dissociation of adsorbed CH3C into adsorbed CH2C and H on Ir(211) by optB88-vdW//rev-vdW-DF2 (remark: the same calculation in rev-vdW-DF2 missed its lab check) → activation barrier from the adsorbed reactant 0.68 eV
aqueous [AuBr2(H2O)2]⁺, square planar, singlet by ωB97M-V/SMD//B3LYP-D4 with no outer waters → Wiberg bond order from Au to Br 0.65, Wiberg bond order from Au to water 0.23
diffusion of the Al vacancy along the Σ3 (111)[1-10] symmetric tilt grain boundary in CsCl-type RhAl by r²SCAN (remark: not checked against measurements) → migration barrier (along [1-10]) 1.89 eV, migration barrier (along [11-2]) 1.89 eV, migration barrier in the easiest direction minus the bulk's -0.33 eV, migration barrier in the easiest direction minus the bulk's, plus the segregation energy -1.04 eV
V–Sr pair (neutral atoms, isolated), lowest electronic state found, spin-unrestricted by scalar-relativistic r2SCAN → expectation value of S² (0.25 Å apart) 0.76, expectation value of S² (0.3 Å apart) 0.75, expectation value of S² (0.35 Å apart) 3.76, expectation value of S² (0.4 Å apart) 3.76, expectation value of S² (0.45 Å apart) 3.76, expectation value of S² (0.5 Å apart) 3.76
the gas-phase reaction Zn(OtBu)2 + H2O → Zn(OH)(OtBu) + tBuOH by transition-state theory on CCSD(T)//PBE0-D3(BJ) (remark: not checked against measurements; the saddle lies below the separated products; the reactants first form a complex; the barrier from the reactants' complex may be much higher) → log10 of the rate per molecule in s⁻¹ under 100 Pa of the co-reactant (200 °C) 4.5, log10 of the rate per molecule in s⁻¹ under 100 Pa of the co-reactant (300 °C) 4.0, log10 of the rate per molecule in s⁻¹ under 100 Pa of the co-reactant (400 °C) 3.7
the gas-phase reaction TaCl4(OPh) → TaCl4 + OPh by a collision-limit estimate on CCSD(T)//PBE0-D3(BJ) (remark: not checked against measurements) → log10 of an upper bound on the high-pressure rate constant in s⁻¹ (200 °C) -16.3, log10 of an upper bound on the high-pressure rate constant in s⁻¹ (300 °C) -10.0, log10 of an upper bound on the high-pressure rate constant in s⁻¹ (400 °C) -5.7
anatase-phase TiO2 with 1 La substituted for Ti and 1 H inserted interstitially in a cell of 16 formula units, lowest arrangement found, stress-free, space group Pm, the ideal anatase cell's axes a ≤ b by LDA (remark: the same calculation in PBEsol on the r2SCAN+rVV10 structure missed its lab check) → optical permittivity along a 6.55, optical permittivity along b 6.37, optical permittivity along c 5.91
Ar–Sb pair (neutral atoms, isolated), lowest electronic state found, positive if the Sb end is positive by scalar-relativistic r2SCAN → dipole moment (0.25 Å apart) 3.02 D, dipole moment (0.3 Å apart) 4.11 D, dipole moment (0.35 Å apart) 3.72 D, dipole moment (0.4 Å apart) 4.22 D, dipole moment (0.45 Å apart) -3.19 D, dipole moment (0.5 Å apart) -3.58 D
oxygen interstitial (O_i) in a-In-Ga-Zn-O with In:Ga:Zn = 2:3:1, at a site where it rests at charge 0 as a peroxide ion, with O bonded to Ga at 2.11 Å, In at 2.20 Å, In at 2.54 Å, and O bonded to Ga at 2.16 Å, In at 2.17 Å, In at 2.48 Å by r²SCAN (remark: a learned potential made the glass; not checked against measurements, and a related check on crystals missed; a single hole may be bound too weakly; one site in one model; includes a lasting rearrangement of the glass; a lower form of another sort isn't counted) → transition level below conduction band (0/-1) 0.68 eV, transition level below conduction band (-1/-2) 1.38 eV, transition level above valence band (0/-1) 1.02 eV, transition level above valence band (-1/-2) 0.33 eV
elementary step SiHF* → SiH* + F* on the Si-terminated (011) surface of MnP-type RhSi (axes b < a < c) by RPBE//rev-vdW-DF2 (remark: not checked against measurements) → reaction energy (each species adsorbed separately) -0.17 eV
CuAl2 (I4/mcm), Cl migration by the interstitial mechanism by r2SCAN+rVV10 on rescaled r2SCAN geometries (remark: not checked against measurements) → migration barrier for diffusion along [001] (without zero-point energy) 1.13 eV, migration barrier for diffusion along [001] (with zero-point energy from r2SCAN) 1.12 eV
amorphous SiO2 with 4.1 OH per nm², reaction O-H* + O-SiH2(NHtBu)* → (O)2SiH2* + tBuNH2 (later ligand exchange; following O-H* + SiH2(NHtBu)2 → O-SiH2(NHtBu)* + tBuNH2; the grafted Si is bonded to one O of the surface), 1.45 nm² cell by rev-vdW-DF2//r2SCAN+rVV10 (remark: not checked against measurements; may be largely strain; one patch of a glass that a learned potential made) → reaction energy (to the separated products) 0.67 eV, reaction energy (to the adsorbed products, before desorption) 0.05 eV, desorption energy of the gaseous product 0.62 eV
pseudomorphic V overlayer on clean MgO(100) by rev-vdW-DF2 (remark: the same calculation in r2SCAN+rVV10 missed its lab check on wetting; the program warned about an electronic state) → binding energy per atom of the first monolayer against free atoms (positive if bound) 3.19 eV
amorphous In-Ga oxide (In:Ga = 3:1), O atom (bonded to 2 In and 1 Ga; 3.20 Å from the defect) at an O vacancy (charge +2; the missing O was bonded to 3 In; nearest metals In at 2.3 Å, In at 2.4 Å, In at 2.5 Å, In at 2.8 Å and Ga at 3.7 Å) by LAK on r2SCAN geometries (remark: such values missed their lab check; a learned potential made the glass) → quadrupole coupling C_Q of ¹⁷O 4.72 MHz
p(2×1)-O/Mo(110) (0.5 ML, threefold hollow), surface Mo atom (bonded to O and 10 Mo, and to O of the adsorbate; 1.1 Å below the adsorbate-free surface's top heavy atom) beside intact adsorbed BuOH, coverage 0.89 per nm² by r2SCAN ΔSCF on r2SCAN+rVV10 geometries (remark: its lab check passed, but had no case like this) → core-level Mo 3d5/2 binding energy (from the Fermi level, calibrated to one measured line) 228.20 eV, core-level Mo 3d5/2 binding-energy shift (relative to the substrate's own line) 0.30 eV, initial-state part of the Mo 3d5/2 shift (relative to the substrate's own line) 0.44 eV, final-state (screening) part of the Mo 3d5/2 shift (relative to the substrate's own line) -0.14 eV
clean (100) surface of TiN, C atom (bonded to O, and to Ti of the surface) of intact adsorbed CO, coverage 0.86 per nm² by r2SCAN ΔSCF on r2SCAN+rVV10 geometries (remark: not checked against measurements) → core-level C 1s binding-energy shift (relative to C bonded to O in gaseous CO, after adding the adsorbate-free surface's work function) -7.95 eV, initial-state part of the C 1s shift (relative to C bonded to O in gaseous CO, after adding the adsorbate-free surface's work function) -0.86 eV, final-state (screening) part of the C 1s shift (relative to C bonded to O in gaseous CO, after adding the adsorbate-free surface's work function) -7.09 eV
sapphire (aluminum oxide), Si_Al center, charge +1 by r²SCAN → on-site force constant of Si (softest direction) 27.0 eV/Å², on-site force constant of Si (intermediate direction) 29.6 eV/Å², on-site force constant of Si (stiffest direction) 29.6 eV/Å²
SiH3 adsorbed on bare anatase TiO2(101), coverage 0.86 per nm², intact by r2SCAN+rVV10 (remark: not checked against measurements; a self-trapped state could be lower; the gap nearly closes, so it's sensitive to the cell and method) → adsorption energy (negative if bound) -2.63 eV
2H-stacked WS2 (P63/mmc) in which niobium substitutes for 3.12% of the tungsten atoms (impurity density 5.7×10²⁰ cm⁻³), bulk layered crystal, periodic array of neutral dopants, at the undoped r2SCAN+rVV10 lattice, no spin-orbit coupling by r2SCAN on r2SCAN+rVV10 geometries (remark: the same calculation in HSE06 missed its lab check) → optical effective mass along c (undoped host with as many holes in rigid bands) 0.928 m_e, optical effective mass perpendicular to c (undoped host with as many holes in rigid bands) 0.704 m_e
zinc-blende ZnS(110), with one H2S for each top Zn, a third of them split into SH and H, band of the S-H stretch of SH bonded to three Zn (2 modes per cell), 1.2 nm² cell by r2SCAN+rVV10 → mean length of the stretching bonds 1.350 Å, Cartesian force constant between the bond's two atoms (along the bond) 23.5 eV/Å²
reaction H2O2 + Si(OH)3(OHfF3) → HfF3(OOH) + Si(OH)4 in aqueous solution, undissociated molecules at 1 mol/L in pure water, no explicit solvent by ωB97M-V/SMD//B3LYP-D4 (remark: checked against only a few measurements) → Gibbs energy of reaction at 25 °C 5.9 kJ/mol, electronic energy of reaction 12.5 kJ/mol
β-Si3N4(0001) with 6.0 NH2 and 6.0 NH per nm², O atom (in C13H17HfO; bonded to C and Hf; accepting an H bond from N) of the adsorbed product of the step N-H* + Hf(MeCp)2Me(OMe) → N-Hf(MeCp)2(OMe)* + CH4, coverage 0.67 per nm² by PBEsol ΔSCF on r2SCAN+rVV10 geometries (remark: its lab check passed, but had no case like this; the product may have lower forms) → core-level O 1s binding energy (from the vacuum level of the adsorbate-free surface, calibrated to one measured line) 535.72 eV
the gas-phase dissociative ionization e⁻ + SiHF2Br → SiHFBr + F⁺ + 2 e⁻ by ωB97M-V//ωB97X-D3(BJ) (remark: not checked against measurements) → thermochemical threshold energy at 0 K 24.20 eV
grain boundary diffusion of Ga along the Σ7 (321)[-111] symmetric tilt boundary in fcc Al by r²SCAN (remark: this method missed its lab check) → migration barrier of the pair of substitutional Ga and a vacancy on Al sites (along [-111]) 0.58 eV, migration barrier of the pair of substitutional Ga and a vacancy on Al sites (along [1-45]) 0.58 eV
a-HfO2 with a surface OH coverage of 6.7 per nm², (3-aminopropyl)triethoxysilane adsorbed, 1.19 nm² cell by ωB97M-V//r2SCAN+rVV10 (remark: not checked against measurements; one patch of a glass that a learned potential made) → molecular adsorption energy (negative if bound) -2.19 eV
hydrogen interstitial (H_i) in amorphous Ga-Zn oxide with Ga:Zn = 1:5, mean over sites by HISS + transition-state theory with r2SCAN prefactors (remark: a learned potential made the glass; not checked against measurements) → log10 of the lowest-barrier hop's rate per second (charge -1, H moves among the metals, at 100 °C) 1.3, log10 of the lowest-barrier hop's rate per second (charge -1, H moves among the metals, at 250 °C) 4.7, log10 of the lowest-barrier hop's rate per second (charge -1, H moves among the metals, at 400 °C) 6.6
gas-phase dissociative ionization e⁻ + SnCl2(NMe3) → SnCl2 + NMe3⁺ + 2 e⁻ by r2SCAN-D4//ωB97X-D3(BJ) (remark: not checked against measurements) → thermochemical threshold energy at 0 K 8.62 eV
non-crystalline InGaZnO4, In atom (neighbours O at 2.05, 2.07, 2.14, 2.15 and 2.27 Å; nearest metal Ga at 3.04 Å; 5.32 Å from the defect) at an O vacancy (charge +1; the missing O was bonded to 2 In and 1 Ga; nearest metals In at 1.9 Å, In at 2.0 Å, Ga at 2.6 Å, Ga at 2.7 Å and In at 3.5 Å) by r²SCAN (remark: not checked against measurements; a learned potential made the glass; this method's Ga and In couplings were 30 to 70% too small in two measured radicals; the isotropic part lacks core polarization) → isotropic ¹¹⁵In hyperfine coupling 105 MHz, principal ¹¹⁵In hyperfine value (smallest in size) 101 MHz, principal ¹¹⁵In hyperfine value (middle in size) 101 MHz, principal ¹¹⁵In hyperfine value (largest in size) 113 MHz
4H-silicon carbide (P6_3mc), Ca_Si center, 4H polytype, quasi-cubic (k) Si site, charge -2 by PBEsol (remark: from a small supercell, whose images affect the defect strongly) → on-site force constant of Ca (softest direction) 14.2 eV/Å², on-site force constant of Ca (intermediate direction) 16.6 eV/Å², on-site force constant of Ca (stiffest direction) 16.6 eV/Å²
Cl-covered Ge(001)-2×1, neutral In atom on Ge's site, 1.28 nm² cell by HSE06-D3(BJ)//r2SCAN+rVV10 (remark: r2SCAN+rVV10 missed its lab check) → segregation energy from the ninth atomic layer to the sixth atomic layer (negative if favourable) -0.02 eV, segregation energy from the ninth atomic layer to the top atomic layer, with that site's Cl gone to the gas as ½ Cl2 (negative if favourable) 1.12 eV
Tl interstitial in hydrogenated amorphous silicon nitride (a-SiN:H, 20 at.% H), charge +3, Fermi level at mid-gap, mean over cells' lowest sites by HSE06 on r2SCAN geometries (remark: not checked against measurements; the glass is a bond-switching model; the guest binds to a flaw of the glass in some cells) → solution energy (against a free Tl atom) 2.02 eV
Al–Bi pair (neutral atoms, isolated), lowest electronic state found, relative to the separate atoms by scalar-relativistic r2SCAN (remark: not checked against measurements) → interaction energy (0.6 Å apart) 917.0 eV, interaction energy (0.7 Å apart) 556.8 eV, interaction energy (0.8 Å apart) 345.8 eV, interaction energy (0.9 Å apart) 215.8 eV